Calculated properties

revPBE run on vacancy-ordered double perovskite rubidium hexachlorostannate, neutral Cl-on-Sn antisite, 36-atom cell, from the pure elements (remark: doubtful: it includes the strain energy of another functional's geometry) finished: formation enthalpy = 7.52 eV
PET-OMat-S (machine-learned potential) run on hafnium titanium iridium silicide Hf4Ti3IrSi8 [Pm, no. 6], neutral Hf-on-Ti antisite (site 1 of 3), 32-atom cell, from the pure elements finished: formation enthalpy = -0.04 eV
DFT-PBEsol run on ReSTe [I-4m2], neutral Te interstitial, 24-atom cell, from the pure elements finished: formation enthalpy = 4.66 eV
DFT-r2SCAN run on ordered WGe0.75Si1.25 [Cm, no. 8], neutral Si-on-Ge antisite (site 1 of 3), 36-atom cell, from the pure elements (remark: doubtful: it includes the strain energy of another functional's geometry) finished: formation enthalpy = -0.72 eV
DFT-r2SCAN run on Nb4C2PS [P-6m2, no. 187], neutral S vacancy defect, under +2.4% of biaxial strain in the (0001) plane, 32-atom cell, from the pure elements (remark: doubtful: it includes the strain energy of another functional's geometry) finished: formation enthalpy = 2.66 eV
PBE+D3(BJ) run on nevskite (BiSe) [P-3m1], neutral Se vacancy (site 1 of 3), 36-atom cell, Bi-rich finished: formation enthalpy = 1.33 eV
rSCAN run on gallium aluminum phosphide Ga5AlP6 [P1, no. 1], neutral Cu interstitial, 24-atom cell, from the pure elements (remark: doubtful: it includes the strain energy of another functional's geometry) finished: formation enthalpy = 2.13 eV
DFT-PBE run on LaCoSi [P4/nmm], neutral H interstitial, 24-atom cell, from the pure elements (remark: doubtful: it includes the strain energy of another functional's geometry) finished: formation enthalpy = -0.55 eV
DFT-r2SCAN run on 2H-silicon carbide, neutral C vacancy defect, under -0.75% of biaxial strain in the (0001) plane, 48-atom cell, Si-rich finished: formation enthalpy = 4.76 eV
DFT-PBEsol run on Nb2WCN2 [P3m1, no. 156], neutral N-on-C antisite, 24-atom cell, from the pure elements finished: formation enthalpy = -1.17 eV
Tersoff (force field) run on germanium [P-3m1, no. 164], neutral Ge interstitial, under +1.5% of biaxial strain in the (0001) plane, 36-atom cell, from the pure elements finished: formation enthalpy = 3.70 eV
RPBE run on zinc-blende ZnS [F-43m], neutral S vacancy, 32-atom cell, Zn-rich (remark: doubtful: it includes the strain energy of another functional's geometry) finished: formation enthalpy = 1.26 eV